| crystal | system | method | remark | electronic part (gas phase) of the Gibbs activation barrier at 25 °C [kJ/mol] | implicit-solvent correction to the activation free energy at 25 °C [kJ/mol] | zero-point component ΔE_ZPE of the Gibbs activation energy at 25 °C [kJ/mol] | thermal enthalpy correction to ΔG‡ (excluding ZPE) at 25 °C [kJ/mol] | entropic contribution (−TΔS‡) to the Gibbs free energy of activation at 25 °C [kJ/mol] |
|---|---|---|---|---|---|---|---|---|
| aqueous oxidation of the Si-C bond of Si(OH)3-CH2SiH3 (a cluster model of SiC or SiCO) by H2O2 with F⁻ | stepwise oxidation mechanism, with 3 additional explicit waters, etchant as a preformed complex at 1 M | ωB97M-V/SMD//B3LYP-D4 | this method missed its lab check | 11.7 | 83.4 | 4.0 | -3.3 | 61.0 |
| aqueous cleavage of the Si-O bond of Si(CH3)3-OSi(OH)3 (a cluster model of a silylated oxide or low-k film) by HF with H3PO4 | direct mechanism with no adduct intermediate, 3 additional explicit waters, preformed etchant complex at 1 mol/L | ωB97M-V/SMD//B3LYP-D4 | this method missed its lab check | 15.0 | 15.3 | 4.0 | -0.3 | 57.4 |
| aqueous cleavage of the Si-C bond of SiF-CH2 at a corner of the cage Si4(CH2)6, whose other corners bear H (a cluster model of SiC) by water | microsolvated by 3 additional waters, in pure water, associative channel | ωB97M-V/SMD//B3LYP-D4 | this method missed its lab check | 230.6 | -73.6 | -6.7 | 2.9 | 37.0 |
| the aqueous cleavage of the Sn-O bond of Sn(OH)3-OZn(OH)(H2O)2 (a cluster model of an oxide of In, Ga, Zn or Sn, such as IGZO or ITO) by OH⁻ | 3 further explicit waters, etchant at 1 mol/L, hydrolysis | ωB97M-V/SMD//B3LYP-D4 | this method missed its lab check; the metal has fewer neighbors than in many solids, so may react far more easily than its film; the metal may hold too few waters; ωB97M-V's barriers on metals are below measured ones; forms with a further bridge, which can be much lower, were left out | 53.1 | 7.0 | -2.6 | 0.3 | -2.4 |
| oxidative attack of H2SO5 on the Si–Si bond of SiH2(SiH3)–SiH3 (a cluster representing silicon) in water | 3 extra waters included explicitly, relative to the preassociated etchant at 1 M, single-step oxidation path | ωB97M-V/SMD//B3LYP-D4 | this method missed its lab check | 131.8 | -45.3 | 0.6 | 2.8 | 45.2 |
| aqueous cleavage of the Zn-O bond of Zn(OH)(H2O)2-OGa(OH)2(H2O) (a cluster model of an oxide of In, Ga, Zn or Sn, such as IGZO or ITO) by H2O2 (keeping its O-O bond) | extra explicit waters: 3, etchant: 1 M, path: new group binds to the metal first | ωB97M-V/SMD//B3LYP-D4 | this method missed its lab check; the metal has fewer neighbors than in many solids, so may react far more easily than its film; the metal may hold too few waters; ωB97M-V's barriers on metals are below measured ones; forms with a further bridge, which can be much lower, were left out | 28.0 | -3.1 | -5.0 | -1.5 | 1.8 |
| aqueous cleavage of the Si-O bond of Si(C2H5)(OH)2-OSiH3 (a cluster model of a low-k film or a silane's monolayer) by OH⁻ | 3 added explicit waters, c(etchant) = 1 mol/L, along the associative path | ωB97M-V/SMD//B3LYP-D4 | this method missed its lab check | 31.0 | 21.8 | 4.0 | -6.5 | 16.0 |
| the aqueous cleavage of the Sn-O bond of Sn(OH)3-OSn(OH)3 (a cluster model of SnO2) by acid hydrolysis with H3O⁺ | no further explicit waters, etchant at 1 mol/L, hydrolysis | ωB97M-V/SMD//B3LYP-D4 | this method missed its lab check; the metal has fewer neighbors than in many solids, so may react far more easily than its film; the metal may hold too few waters; with so few waters the separated reactants lie too high, so the etchant seems too reactive; ωB97M-V's barriers on metals are below measured ones; forms with a further bridge, which can be much lower, were left out | 73.0 | -18.0 | -6.0 | -2.3 | 4.0 |
| HF attack on a Si(OSiH3)(OH)2-OSiH3 cluster representing SiO2 with Si–O bond rupture in aqueous medium | 2 added explicit waters, c(etchant) = 1 mol/L, along the associative path | ωB97M-V/SMD//B3LYP-D4 | this method missed its lab check | -13.4 | 7.2 | 12.7 | -5.8 | 64.3 |
| aqueous Si–N cleavage of the Si(OH)3-NHSiH3 cluster model of SiN_x with water as the reactant and NH3 as the promoter | 3 added explicit waters, c(etchant) = 1 mol/L, along the associative path | ωB97M-V/SMD//B3LYP-D4 | this method missed its lab check; ωB97M-V's Si-N barriers are far below those from measured etch rates | -11.1 | 0.1 | 10.4 | -4.9 | 64.6 |
| aqueous oxidation of the Si-Si bond of Si(OH)3-SiH2BH3⁻ (a cluster model of boron-doped silicon) by H2O2 | 1 M etchant, +3 explicit H2O, multi-step oxidation | ωB97M-V/SMD//B3LYP-D4 | this method missed its lab check; a lower path may exist | -23.1 | 82.6 | 5.4 | -6.3 | 66.6 |
| breaking of the Si–O bond by aqueous H3PO4 in a Si(OSiH3)2(NH2)-OSiH3 cluster representing silicon oxynitride | 3 added explicit waters, c(etchant) = 1 mol/L, along the associative path | ωB97M-V/SMD//B3LYP-D4 | this method missed its lab check; probably overstates the barrier, as another protonated group would leave first | 46.3 | 9.1 | -1.9 | -2.6 | 3.6 |
| aqueous cleavage of the B-O bond of B(OH)2-OPO(OH)2 (a cluster model of borophosphosilicate glass) by OH⁻ | 3 added explicit waters, c(etchant) = 1 mol/L, along the associative path | ωB97M-V/SMD//B3LYP-D4 | this method missed its lab check | 17.1 | 5.1 | -1.2 | -1.8 | 4.6 |
| Si-Si bond oxidation by peracetic acid in water (Si cluster model SiH(SiH3)F-SiH3) | 1 M etchant, +3 explicit H2O, multi-step oxidation | ωB97M-V/SMD//B3LYP-D4 | this method missed its lab check | 82.0 | -60.3 | 0.6 | -0.9 | 55.0 |
| HF-mediated Si–N bond cleavage in the SiH(OH)2-NHSiH3 cluster model of SiN_x in water | 3 added explicit waters, c(etchant) = 1 mol/L, along the associative path | ωB97M-V/SMD//B3LYP-D4 | this method missed its lab check; ωB97M-V's Si-N barriers are far below those from measured etch rates | -16.7 | -7.1 | 17.9 | -2.1 | 55.5 |
| aqueous cleavage of the Si-C bond of SiF-CH2 at a corner of the cage Si4(CH2)6, whose other corners bear H (a cluster model of SiC) by HF | 3 added explicit waters, c(etchant) = 1 mol/L, along the associative path | ωB97M-V/SMD//B3LYP-D4 | this method missed its lab check | 149.7 | -21.9 | -2.7 | 1.5 | 48.4 |
| aqueous Si–N cleavage of the Si(OH)2F-NHSiH3 cluster model of SiN_x with water as the reactant and H3PO4 as the promoter | 3 added explicit waters, c(etchant) = 1 mol/L, along the associative path | ωB97M-V/SMD//B3LYP-D4 | this method missed its lab check; ωB97M-V's Si-N barriers are far below those from measured etch rates | -98.8 | 73.2 | 8.0 | -5.9 | 68.0 |
| aqueous cleavage of the Si-O bond of SiF3-OSi(CH3)3 (a cluster model of a silylated oxide or low-k film) by F⁻ | 3 added explicit waters, c(etchant) = 1 mol/L, along the associative path | ωB97M-V/SMD//B3LYP-D4 | this method missed its lab check | 107.2 | -62.6 | -8.0 | -8.8 | 19.6 |
| aqueous oxidation of the Si-Si bond of Si(OSiH3)2(SiH3)-SiH3 (a cluster model of silicon under its native oxide) by peracetic acid | 1 M etchant, +3 explicit H2O, multi-step oxidation | ωB97M-V/SMD//B3LYP-D4 | this method missed its lab check | 21.9 | -6.7 | 7.8 | -4.6 | 69.6 |
| oxidation of the Si–Ge linkage in the SiGe model compound SiH(SiH3)2–GeH3 with AcOOH in H2O | 3 extra explicit waters, c(etchant) = 1 mol/L, oxidation in one step | ωB97M-V/SMD//B3LYP-D4 | this method missed its lab check; ωB97M-V's barriers for Ge and SiGe are far above those from measured etch rates | 120.4 | -46.7 | -3.0 | -0.7 | 56.2 |
| HF attack on a Si(GeH3)F2-GeH3 cluster representing SiGe with Si–Ge bond rupture in aqueous medium | 3 added explicit waters, c(etchant) = 1 mol/L, along the associative path | ωB97M-V/SMD//B3LYP-D4 | this method missed its lab check; ωB97M-V's barriers for Ge and SiGe are far above those from measured etch rates | 71.5 | -59.9 | 1.5 | 1.2 | 47.8 |
| acid hydrolysis of the Si–C bond in SiF3-CH2SiH3 (a cluster model of SiC or SiCO) by H3O⁺ in aqueous solution | 3 added explicit waters, c(etchant) = 1 mol/L, along the associative path | ωB97M-V/SMD//B3LYP-D4 | this method missed its lab check; probably too high, as the hydronium must stay beside the bond | 157.3 | -43.2 | 6.2 | -6.8 | 68.5 |
| H3PO4-mediated Si–N bond cleavage in the Si(NH2)2F-NHSiH3 cluster model of SiN_x in water | 6 added explicit waters, c(etchant) = 1 mol/L, along the associative path | ωB97M-V/SMD//B3LYP-D4 | this method missed its lab check; probably overstates the barrier, as another protonated group would leave first; ωB97M-V's Si-N barriers are far below those from measured etch rates | 121.5 | -81.9 | -6.4 | 1.4 | -2.9 |